Calculated properties

Calculations on Cs2RbCrF6 (Fm-3m) with r²SCAN yield a compression modulus of 39 GPa.
Calculations on tetragonal Al1 Ge1 Mn2 Pd2 Ti2 (No. 115) with PET-OMat-S (machine-learned potential) yield a compression modulus of 157 GPa.
Calculations on cubic F6 Ti1 Zn1 (No. 225) with PET-MAD-S 1.6 (machine-learned potential) yield a compression modulus of 89 GPa.
Calculations on CaMg2MnSe4 (Fmmm) with MACE-MPA-0 (machine-learned potential) yield a compression modulus of 59 GPa.
With GGA-PBEsol, we obtain for rhombohedral Lu1 O1 Si1 (No. 166) a compression modulus of 118 GPa.
With SevenNet-l3i5 (machine-learned potential), we obtain for tetragonal Ni1 W4 (No. 87) a compression modulus of 260 GPa.
With GGA-PBEsol, we obtain for BaBiS3 (Pm-3m) a compression modulus of 52 GPa.
With MACE-MPA-0 (machine-learned potential), we obtain for tetragonal Bi2 Ga1 In2 P1 (No. 119) (on the lattice of In2GaPSb2) a compression modulus of 63 GPa.
Calculations on orthorhombic Ca2 Ir1 La1 (No. 63) with SevenNet-0 (machine-learned potential) yield a compression modulus of 29 GPa.
Calculations on cubic Cd1 Li1 Pt1 V1 (No. 216) with r²SCAN yield a compression modulus of 139 GPa.
With GGA-PBEsol, we obtain for tetragonal Cu1 Pd7 (No. 139) a compression modulus of 201 GPa.
With rigid-ion Morse (force field), we obtain for monoclinic O8 Sr2 Zr3 (No. 12) a compression modulus of 99 GPa.